Simulation summary

| formula | case | theory | remark | result |
|---|---|---|---|---|
| amorphous GaZnO_x (Ga/Zn = 1/5) | Zn atom (bonded to 4 O at 1.93 to 2.22 Å), defect-free quenched configuration #2 | r²SCAN with semicore states | such values missed their lab check; a learned potential made the glass | quadrupole coupling C_Q of ⁶⁷Zn 25.4 MHz |
| amorphous form of InGaZnO4 | O atom (neighbours Ga at 1.81 Å (which has 4 O), Ga at 1.82 Å (4 O), Zn at 1.96 Å (4 O)), non-defective cell, melt-quench realization 3, spectrum broadened by 1 eV, photon energies calibrated using the experimental ZnO peak | r²SCAN with half a core hole | such values missed their lab check; a learned potential made the glass | onset of the O K-edge absorption (where the cross-section reaches 0.25 Mb) 533.08 eV; centroid of the O K-edge absorption (over 528 to 548 eV) 539.45 eV; peak energy of the O K-edge absorption (1st of 2 peaks) 536.3 eV; peak energy of the O K-edge absorption (2nd of 2 peaks) 539.3 eV |